Simulation summary

Al2Ga2N2PAs in Amm2, Amm2 order with 50% unlike pairs by HSE06 hybrid DFT => mean density of states in a window of roughly ±0.4 eV centred on E_F 0.050 states/eV per atom
Mg₂Sc₃MnS₈ in R3̄m, 2 GPa by GGA-PBEsol => magnetic moment per atom 0.29 μ_B/atom